Computed values

Cs4FeTe2I2 in Immm by r2SCAN+rVV10 => formation energy from the elements -1.25 eV/atom
Mn3O(CN2)2 in P-3m1 by r2SCAN => formation energy from the elements -0.61 eV/atom
Li2SnTe2 in P-3m1 by r2SCAN+rVV10 => formation energy from the elements -0.79 eV/atom
KFe(CN2)2 in I-42d by r2SCAN => formation energy from the elements -0.17 eV/atom
LuBiO3 in P21/m by r2SCANh => formation energy from the elements -2.50 eV/atom
K2CrF6 in I4/mmm by r2SCAN+rVV10 => formation energy from the elements -3.05 eV/atom
KMnH3 in P6_3/mmc by r2SCAN+rVV10 => formation energy from the elements -0.20 eV/atom
CsFe2F7 in P4/mmm by PBE => formation energy from the elements -2.35 eV/atom
LiCaAs in P-62m by r2SCAN => formation energy from the elements -1.23 eV/atom
LaRh6As4 in P-6m2 by r2SCAN => formation energy from the elements -0.76 eV/atom
K2GdCuMo2O10 in P-1 by r2SCAN => formation energy from the elements -2.24 eV/atom
BaLa3Fe4O12 in Cm by r2SCAN+U => formation energy from the elements -2.67 eV/atom
Pb2Mg5Se7 in R-3m by r2SCAN+rVV10 => formation energy from the elements -1.20 eV/atom
K7TaAs4 in Pmn2_1 by HSEsol => formation energy from the elements -0.54 eV/atom
Ag2MgO2 in P41212 by HSE06 => formation energy from the elements -1.09 eV/atom
PbSn3 in P-6m2 by PBEsol => formation energy from the elements 0.11 eV/atom
KMo2Br7 in Cmcm by r2SCAN+rVV10 => formation energy from the elements -0.99 eV/atom
Zr2N in P-3m1 by r2SCAN => formation energy from the elements -1.34 eV/atom
RbGeCl3 in R3m by r2SCAN+rVV10 => formation energy from the elements -1.53 eV/atom
ScIrF6 in Fm-3m by r2SCAN => formation energy from the elements -2.85 eV/atom
Cs4Fe3I5O24 in P2 by r2SCAN+U => formation energy from the elements -0.96 eV/atom
K2Cu8S7 in I-4m2 by r2SCAN => formation energy from the elements -0.52 eV/atom
FeBr2·2H2O in C2/m by r2SCAN+rVV10 => formation energy from the elements -0.97 eV/atom
Cs4CaCdO4 in P21212 by r2SCAN => formation energy from the elements -1.55 eV/atom